Calculations on chalcopyrite CuBSe2 (-4.5% uniaxial strain along [001], other dimensions held) with PBEsol+D3 yield a calculated minimum vertical band gap of 1.241 eV. In experiments on unstrained GeO2 (rutile, P42/mnm), the band gap is 4.68 eV. Calculations on alpha-cristobalite GeO2 [P41212] (-0.5% biaxial strain in the (100) plane) with hybrid DFT (HSE06) yield a calculated minimum vertical band gap of 5.465 eV. Calculations on InAl3Sb2As2 [R3m] (on the lattice of InGa3Sb2As2) with DFT (r2SCAN) yield a calculated minimum vertical band gap of 0.689 eV. Calculations on In2GaP3 [I-4m2] (at 8 GPa) with evGW@r2SCAN yield a calculated minimum vertical band gap of 2.308 eV. With sX-LDA, we obtain for pyrite-type PtN2 (+1.5% uniaxial strain along [001], other dimensions held) a calculated minimum vertical band gap of 1.875 eV. Calculations on RbKZn2As2 [P-3m1, trigonal] with hybrid DFT (HSE06) yield a calculated minimum vertical band gap of 1.023 eV. With HSE06@PBE, we obtain for vacancy-ordered double perovskite Rb2TeBr6 [Fm-3m] (on the lattice of Cs2TeBr6) a calculated minimum vertical band gap of 2.951 eV. Calculations on AgNaCdSiS4 [I-4, tetragonal] with AM05 yield a calculated minimum vertical band gap of 1.793 eV. With GW (G0W0@r2SCAN), we obtain for NaYRuH6 [F-43m, cubic] a calculated minimum vertical band gap of 3.986 eV. With DSH, we obtain for Mg2CdZnSe2S2 [C2] a calculated minimum vertical band gap of 3.685 eV. With HISS+SOC, we obtain for Ag2InGaSeTe3 [P1, triclinic] a calculated minimum vertical band gap of 1.306 eV. Calculations on RbIF6 [R-3m] with r2SCAN0 yield a calculated minimum vertical band gap of 6.253 eV.